Calculated properties

| Crystal | System | Functional | Remark | log10 of the first-order rate coefficient at the high-pressure limit, in s⁻¹, at 200 °C | log10 of the first-order rate coefficient at the high-pressure limit, in s⁻¹, at 300 °C | log10 of the first-order rate coefficient at the high-pressure limit, in s⁻¹, at 400 °C |
|---|---|---|---|---|---|---|
| gas-phase reaction Te(NEtMe)2 → Te(NHMe)(NEtMe) + C2H4 | - | transition-state theory on ωB97M(2)//PBE0-D3(BJ) | not checked against measurements | -16.6 | -11.4 | -7.7 |
| the gas-phase reaction GaH2(nPr) → GaH3 + propene | - | transition-state theory on ωB97M(2)//PBE0-D3(BJ) | not checked against measurements | -1.6 | 0.9 | 2.7 |
| gas-phase reaction GeMe3(NHEt) → GeHMe3 + HN=CHMe | - | transition-state theory on CCSD(T)//PBE0-D3(BJ) | not checked against measurements | -21.7 | -15.6 | -11.3 |
| gas-phase reaction ZnMe(NEt2) → ZnHMe + EtN=CHMe | - | transition-state theory on CCSD(T)//PBE0-D3(BJ) | not checked against measurements | -5.3 | -2.0 | 0.4 |
| gas-phase reaction Al(tBu)3 → AlH(tBu)2 + Me2C=CH2 | - | transition-state theory on ωB97M(2)//PBE0-D3(BJ) | not checked against measurements | -1.6 | 1.0 | 2.8 |
| gas-phase reaction Zr(iBu)4 → ZrH(iBu)3 + Me2C=CH2 | - | transition-state theory on ωB97M(2)//PBE0-D3(BJ) | not checked against measurements; the saddle lies below the separated products | 2.1 | 4.0 | 5.4 |
| gas-phase reaction InMe2(NMe2) → InHMe2 + MeN=CH2 | - | transition-state theory on r2SCAN-D4//PBE0-D3(BJ) | not checked against measurements | -0.8 | 1.7 | 3.5 |
| gas-phase reaction SiH3(nBu) → SiH4 + C4H8 | C4H8: 1-butene | transition-state theory on PBE0-D3(BJ) | not checked against measurements | -20.4 | -14.6 | -10.5 |
| gas-phase reaction TeH(iPr) → Te + C3H8 | - | transition-state theory on ωB97M-V//PBE0-D3(BJ) | not checked against measurements; the products need a change of spin | -4.6 | -1.5 | 0.6 |
| gas-phase reaction ZnH(NiPr2) → Zn + HNiPr2 | - | transition-state theory on CCSD(T)//PBE0-D3(BJ) | not checked against measurements | -14.1 | -9.3 | -5.9 |
| gas-phase reaction Ge(NEtMe)2 → GeH(NEtMe) + MeN=CHMe | - | transition-state theory on ωB97M(2)//PBE0-D3(BJ) | not checked against measurements | -3.7 | -0.6 | 1.6 |
| gas-phase reaction GaH2(NEt2) → GaH3 + EtN=CHMe | - | transition-state theory on PBE0-D3(BJ) | not checked against measurements | -2.2 | 0.5 | 2.4 |
| gas-phase reaction W(NMe2)6 → WH(NMe2)5 + MeN=CH2 | - | transition-state theory on PBE0-D3(BJ) | not checked against measurements | -13.5 | -8.7 | -5.3 |
| gas-phase reaction Ga(OEt)3 → Ga(OH)(OEt)2 + C2H4 | - | transition-state theory on PBE0-D3(BJ) | not checked against measurements | -14.0 | -9.0 | -5.5 |
| gas-phase reaction Nb(NEtMe)5 → NbH(NEtMe)4 + MeN=CHMe | - | transition-state theory on r2SCAN-D4//PBE0-D3(BJ) | not checked against measurements | -2.1 | 0.6 | 2.5 |
| the gas-phase reaction B(tBu)3 → BH(tBu)2 + Me2C=CH2 | - | transition-state theory on r2SCAN-D4//PBE0-D3(BJ) | not checked against measurements | 0.4 | 2.6 | 4.2 |
| gas-phase reaction TiCp2Et2 → TiCp2HEt + C2H4 | - | transition-state theory on r2SCAN-D4//PBE0-D3(BJ) | not checked against measurements | -1.6 | 0.9 | 2.7 |
| gas-phase reaction Ti(nPr)4 → TiH(nPr)3 + propene | - | transition-state theory on ωB97M(2)//ωB97M-V | not checked against measurements; the saddle lies below the separated products | -0.4 | 1.9 | 3.5 |
| gas-phase reaction SiH3(NHMe) → SiH4 + HN=CH2 | - | transition-state theory on CCSD(T)//PBE0-D3(BJ) | not checked against measurements | -25.6 | -18.9 | -14.2 |
| gas-phase reaction Se(NHtBu)2 → Se(NH2)(NHtBu) + Me2C=CH2 | - | transition-state theory on r2SCAN-D4//PBE0-D3(BJ) | not checked against measurements | -13.5 | -8.7 | -5.4 |
| gas-phase reaction Ga(NHMe)3 → GaH(NHMe)2 + HN=CH2 | - | transition-state theory on r2SCAN-D4//PBE0-D3(BJ) | not checked against measurements | -7.7 | -4.1 | -1.5 |
| the gas-phase reaction Sb(NiPr2)3 → SbH(NiPr2)2 + iPrN=CMe2 | - | transition-state theory on ωB97M-V//PBE0-D3(BJ) | not checked against measurements | -12.4 | -7.8 | -4.7 |
| the gas-phase reaction Si(NEt2)4 → SiH(NEt2)3 + EtN=CHMe | - | transition-state theory on r2SCAN-D4//PBE0-D3(BJ) | not checked against measurements | -20.9 | -14.9 | -10.6 |
| gas-phase reaction Si(NHiPr)(NMe2)3 → Si(NH2)(NMe2)3 + propene | - | transition-state theory on r2SCAN-D4//PBE0-D3(BJ) | not checked against measurements | -18.4 | -12.8 | -8.9 |
| gas-phase reaction Ti(NHMe)(OMe)3 → TiH(OMe)3 + HN=CH2 | - | transition-state theory on CCSD(T)//PBE0-D3(BJ) | not checked against measurements; the saddle lies below the separated products | -8.9 | -5.2 | -2.5 |
| gas-phase reaction AlH2Et → AlH + C2H6 | - | transition-state theory on CCSD(T)//PBE0-D3(BJ) | not checked against measurements | -14.8 | -10.0 | -6.6 |
| gas-phase reaction Se(OEt)2 → SeH(OEt) + MeCHO | - | transition-state theory on CCSD(T)//PBE0-D3(BJ) | not checked against measurements | -7.8 | -4.1 | -1.5 |
| gas-phase reaction GeH3(tBu) → GeH4 + Me2C=CH2 | - | transition-state theory on CCSD(T)//PBE0-D3(BJ) | not checked against measurements | -31.3 | -23.4 | -17.9 |
| gas-phase reaction AlCl2(NMe2) → AlHCl2 + MeN=CH2 | - | transition-state theory on PBE0-D3(BJ) | not checked against measurements; the saddle lies below the separated products | -4.4 | -1.2 | 1.0 |
| gas-phase reaction SbH2Ph → SbH + C6H6 | - | transition-state theory on CCSD(T)//PBE0-D3(BJ) | not checked against measurements; the products need a change of spin | -3.8 | -0.9 | 1.2 |
| gas-phase reaction BMe2(NHMe) → BHMe2 + HN=CH2 | - | transition-state theory on r2SCAN-D4//PBE0-D3(BJ) | not checked against measurements; the saddle lies below the separated products | -14.9 | -10.0 | -6.5 |
| gas-phase reaction ZnH(OSiMe3) → Zn + SiMe3(OH) | - | transition-state theory on PBE0-D3(BJ) | not checked against measurements | -16.8 | -11.5 | -7.7 |